Formula  Symmetry  Case  Functional  Remark  DOS within ~0.4 eV of E_F [states/eV per atom]
cadmium platinum germanide (CdPtGe)  Pnma, #62  -  WC  -  0.335
ZrTi4Ir intermetallic  C2/m, #12  Mo-on-Ti substitution (13-fold site), 1 of 24 replaced  r2SCAN  -  1.005
Ca3Cu2  P4/mbm  Sc substituting for Ca (6-fold site), 1 in 18  PBEsol  -  0.709
magnesium rhodium boride (MgRh3B)  Amm2, #38  neutral native B interstitial, calculated in a cell of 30 atoms  PBEsol  -  0.587
LuCo2Ge2  I4/mmm  Ga substituting for Ge, 1 in 10  r2SCAN+SOC  -  0.519
Mg7AlPt4 intermetallic  C2, #5  middle pair  PBEsol  -  0.336
Hf6PdIn2 intermetallic  P-62m, #189  neutral vacant In site, calculated in a cell of 27 atoms  HSE06  -  0.642
InSn intermetallic  P-6m2, #187  -  PBEsol  doubtful  0.490
Hf2CN  R3m, #160  neutral vacant Hf site (next to 3 C and 1 N), calculated in a cell of 28 atoms  optB86b-vdW  -  0.243
TiVC  I-42d  -  v2-sregTM  -  0.554
hafnium thallium carbide (Hf2TlC)  P63/mmc, #194  -  rSCAN  -  0.258
Nb6WIr intermetallic  Amm2, #38  vanadium-on-Nb substitution (site 1 of 4), 1 of 24 replaced  r2SCAN  -  0.705